Simulation summary

Crystal & System & Theory & Remark & Result \\
\hline
hydroxyl-covered wurtzite-type ZnO(0001) bearing 5.6 bridge-bonded OH groups per square nanometer & surface O atom (bonded to H and Zn, and to Ga of the adsorbate; 0.7 Å above the adsorbate-free surface's top heavy atom; one of 2 alike) beside reacted GaMe3 (split into C2H6Ga (on O) and CH3 (on Zn)), coverage 0.92 per nm² & r²SCAN+rVV10 & the slab has an unscreened polarization field; other products may be lower & O–H bond length 0.97 Å; O–Zn bond length 1.99 Å; substrate–adsorbate bond distance d(O–Ga) 1.91 Å \\
monoclinic HfO$_{2}$($\bar{1}$11) hydroxylated to 2.3 bridged and 2.3 terminal OH groups/nm² & O atom (in C6H18HfN3O3; bonded to H and O; donating an H bond to O) of the adsorbed product of the step O-Hf(NMe2)3* + O3 → O-Hf(NMe2)2(NMeCH2-OOOH)* (earlier: Hf(NMe2)4 binds at O-H and loses NMe2 as HNMe2), coverage 0.76 per nm² & r²SCAN+rVV10 & the product may have lower forms & O–H bond length 0.99 Å; bonded O–O distance 1.40 Å; d(H···O) of the donated H-bond 1.73 Å; vertical offset Δz from the highest non-H atom of the pre-adsorption surface 1.4 Å \\
hydroxylated tetragonal SrTiO3(001), SrO-ended, with 3.3 OH that bridge two Sr and 3.3 lattice OH per nm² & surface O atom (bonded to H and 2 Sr; accepting an H bond from O; level with the surface's top heavy atom; one of 4 alike) & r²SCAN+rVV10 & the real surface's full reconstruction is left out; the surface is metastable, as it has a lower form & O–H bond length 0.96 Å; O–Sr bond length 2.54 Å; d(H···A) of the H-bond accepted from O 1.55 Å \\
bare Cu(111) slab & O atom (bonded to H and C) of intact adsorbed CF3COOH, coverage 1.14 per nm² & r²SCAN+rVV10 & - & O–H bond length 1.00 Å; O–C bond length 1.30 Å; vertical offset Δz from the highest non-H atom of the pre-adsorption surface 3.0 Å \\
α-cristobalite SiO$_{2}$(101) surface with 4.9 single silanol groups per nm² & surface O atom (bonded to H and Si, and to Zr of the adsorbate; level with the adsorbate-free surface's top heavy atom) beside the adsorbed product of the step O-Zr(C5H5)(NMe2)2* + H → O-Zr(C5H5)(NMe2)* + HNMe2 (earlier: ZrCp(NMe2)3 binds at O-H and loses NMe2 as HNMe2), coverage 0.61 per nm² & r²SCAN+rVV10 & the product may have lower forms & O–H bond length 0.97 Å; O–Si bond length 1.67 Å; substrate–adsorbate bond distance d(O–Zr) 2.41 Å \\
bare Ir(111) & O atom (bonded to H and C, and to Ir of the surface) of intact adsorbed CF3COOH, coverage 0.98 per nm² & r²SCAN+rVV10 & - & O–H bond length 0.97 Å; O–C bond length 1.51 Å; O–Ir(surf) bond length 2.18 Å; vertical offset Δz from the highest non-H atom of the pre-adsorption surface 2.1 Å \\
amorphous InGaZnO$_{4}$ surface with OH at an areal density of 6.9 nm⁻² & surface O atom (bonded to H and Ga, and to Ru of the adsorbate; donating an H bond to O; 0.4 Å below the adsorbate-free surface's top heavy atom) beside intact adsorbed RuO4, coverage 0.86 per nm² & r²SCAN+rVV10 & one small patch, and a learned potential made the glass; the surface is metastable, as it has a lower form & O–H bond length 0.97 Å; O–Ga bond length 1.83 Å; substrate–adsorbate bond distance d(O–Ru) 2.38 Å; d(H···O) of the donated H-bond 1.97 Å \\
amorphous Al$_{2}$O$_{3}$ surface with OH at an areal density of 7.2 nm⁻² & surface O atom (bonded to H and 2 Al, and to In of the adsorbate; donating an H bond to O; 1.3 Å below the adsorbate-free surface's top heavy atom) beside intact adsorbed InCl3, coverage 0.90 per nm² & r²SCAN+rVV10 & one small patch, and a learned potential made the glass; the surface is metastable, as it has a lower form; a bond of the surface opens & O–H bond length 1.00 Å; shortest O-Al bond distance 1.87 Å; longest O–Al bond 1.95 Å; substrate–adsorbate bond distance d(O–In) 2.39 Å; d(H···O) of the donated H-bond 1.76 Å \\
clean RuAl(110) surface & O atom (bonded to H and O) of intact adsorbed H2O2, coverage 1.00 per nm² & r²SCAN+rVV10 & at best metastable, as a reacted form is lower & O–H bond length 0.98 Å; bonded O–O distance 1.48 Å; vertical offset Δz from the highest non-H atom of the pre-adsorption surface 3.1 Å \\
clean NiSi(010) surface (indexed in Pnma with b as the shortest axis) & O atom (bonded to H, and to Si of the surface) of intact adsorbed OH, coverage 0.89 per nm² & r²SCAN+rVV10 & the thin slab distorts; the surface is metastable, as it has a lower form & O–H bond length 0.96 Å; O–Si(surf) bond length 1.65 Å; vertical offset Δz from the highest non-H atom of the pre-adsorption surface 1.7 Å \\
clean (0001) surface of β-Si$_{3}$N$_{4}$ & O atom (bonded to H and C; donating an H bond to O) of intact adsorbed acetylacetone (enol), coverage 0.67 per nm² & r²SCAN+rVV10 & the surface is metastable, as it has a lower form; at best metastable, as a reacted form is lower & O–H bond length 1.03 Å; O–C bond length 1.28 Å; d(H···O) of the donated H-bond 1.50 Å; vertical offset Δz from the highest non-H atom of the pre-adsorption surface 2.1 Å \\
clean TiN(100) surface & O atom (bonded to H and C; donating an H bond to N) of intact adsorbed HCOOH, coverage 0.86 per nm² & r²SCAN+rVV10 & at best metastable, as a reacted form is lower & O–H bond length 1.11 Å; O–C bond length 1.29 Å; d(H···N) of the donated H-bond 1.45 Å; vertical offset Δz from the highest non-H atom of the pre-adsorption surface 2.6 Å \\
bare Ru(0001) slab & O atom (bonded to H and C, and to Ru of the surface) of intact adsorbed MeOH, coverage 0.99 per nm² & r²SCAN+rVV10 & - & O–H bond length 0.97 Å; O–C bond length 1.44 Å; O–Ru(surf) bond length 2.24 Å; vertical offset Δz from the highest non-H atom of the pre-adsorption surface 2.3 Å \\
H-terminated Si(111) (one H per top-layer Si atom) & O atom (in C2H5O2; bonded to H and C) of reacted acetic acid (turned into C2H5O2 (with H from the slab, on Si)), coverage 0.87 per nm² & r²SCAN+rVV10 & other products may be lower & O–H bond length 0.97 Å; O–C bond length 1.41 Å; vertical offset Δz from the highest non-H atom of the pre-adsorption surface 2.4 Å \\
bare Al(111) & O atom (bonded to H and C, and to Al of the surface; donating an H bond to O) of intact adsorbed acetylacetone (enol), coverage 0.91 per nm² & r²SCAN+rVV10 & - & O–H bond length 0.99 Å; O–C bond length 1.54 Å; O–Al(surf) bond length 1.95 Å; d(H···O) of the donated H-bond 1.80 Å; vertical offset Δz from the highest non-H atom of the pre-adsorption surface 2.1 Å \\
gaseous ethylene glycol & O atom (bonded to H and C; O-C 1.43 Å), isolated molecule & r²SCAN+rVV10 & - & O–H bond length 0.96 Å \\
bare Mo(110) slab & O atom (bonded to H and C, and to Mo of the surface) of intact adsorbed acetic acid, coverage 0.89 per nm² & r²SCAN+rVV10 & - & O–H bond length 0.97 Å; O–C bond length 1.43 Å; O–Mo(surf) bond length 2.25 Å; vertical offset Δz from the highest non-H atom of the pre-adsorption surface 2.2 Å \\
La$_{2}$O$_{3}$(0001) (hexagonal, hydroxylated, 10.0 OH/nm²) & surface O atom (bonded to H and 2 La, and to Hf of the adsorbate; level with the adsorbate-free surface's top heavy atom) beside the adsorbed product of the step O-H* + O-Hf(NEtMe)3* → (O)2Hf(NEtMe)2* + HNEtMe (earlier: Hf(NEtMe)4 binds at O-H and loses NEtMe as HNEtMe), coverage 0.83 per nm² & r²SCAN+rVV10 & one of several forms of this termination; the surface is metastable, as it has a lower form; the product may have lower forms & O–H bond length 0.96 Å; shortest O-La bond distance 2.53 Å; longest O–La bond 2.58 Å; substrate–adsorbate bond distance d(O–Hf) 2.23 Å \\
clean GaAs(110) surface & O atom (bonded to H and C, and to Ga of the surface) of intact adsorbed EtOH, coverage 0.74 per nm² & r²SCAN+rVV10 & - & O–H bond length 0.98 Å; O–C bond length 1.45 Å; O–Ga(surf) bond length 2.08 Å; vertical offset Δz from the highest non-H atom of the pre-adsorption surface 1.0 Å \\
bare Co(0001) slab & O atom (bonded to H and C, and to Co of the surface) of intact adsorbed EtOH, coverage 1.19 per nm² & r²SCAN+rVV10 & - & O–H bond length 0.97 Å; O–C bond length 1.45 Å; O–Co(surf) bond length 2.12 Å; vertical offset Δz from the highest non-H atom of the pre-adsorption surface 2.3 Å \\
bare W(110) slab & O atom (in OH; bonded to H, and to 3 W of the surface; one of 2 alike) of reacted H2O2 (split into 2 × OH (on W)), coverage 0.88 per nm² & r²SCAN+rVV10 & other products may be lower & O–H bond length 0.96 Å; smallest r(O–W) to a substrate atom 2.12 Å; longest O–W bond length to the surface 2.25 Å; vertical offset Δz from the highest non-H atom of the pre-adsorption surface 1.4 Å \\
hydroxylated (111) surface of bixbyite-type In$_{2}$O$_{3}$ with a bridging OH coverage of 3.4 nm⁻² & surface O atom (bonded to H and In, and to Hf of the adsorbate; 0.8 Å above the adsorbate-free surface's top heavy atom) beside the adsorbed product of the step O-H* + Hf(NMe2)4 → O-Hf(NMe2)3* + HNMe2, coverage 0.56 per nm² & r²SCAN+rVV10 & the product may have lower forms & O–H bond length 0.96 Å; O–In bond length 2.16 Å; substrate–adsorbate bond distance d(O–Hf) 2.21 Å \\
OH/4H-SiC(0001) (1 OH on every top-layer Si) & surface O atom (bonded to H and Si, and to Hf of the adsorbate; donating an H bond to O; level with the adsorbate-free surface's top heavy atom; one of 3 alike) beside intact adsorbed Hf(OMe)4, coverage 1.02 per nm² & r²SCAN+rVV10 & an idealized termination & O–H bond length 0.97 Å; O–Si bond length 1.67 Å; substrate–adsorbate bond distance d(O–Hf) 2.41 Å; d(H···O) of the donated H-bond 2.16 Å \\
hydroxyl-covered monoclinic ZrO$_{2}$($\bar{1}$11) with a bridging OH density of 4.5 × 10¹⁴ cm⁻² & surface O atom (bonded to H and Zr, and to Hf of the adsorbate; 0.9 Å above the adsorbate-free surface's top heavy atom) beside intact adsorbed HfCl4, coverage 0.75 per nm² & r²SCAN+rVV10 & a bond of the surface opens & O–H bond length 0.96 Å; O–Zr bond length 2.17 Å; substrate–adsorbate bond distance d(O–Hf) 2.10 Å \\
AlN(10$\bar{1}$0) with one OH on each surface Al atom and one H on each surface N atom & surface O atom (bonded to H and Al, and to Mo of the adsorbate; level with the adsorbate-free surface's top heavy atom) beside the adsorbed product of the step O-H* + MoO2Cl2 → O-MoO2Cl* + HCl, coverage 1.08 per nm² & r²SCAN+rVV10 & the surface is metastable, as it has a lower form; the product may have lower forms & O–H bond length 0.97 Å; O–Al bond length 1.75 Å; substrate–adsorbate bond distance d(O–Mo) 2.47 Å \\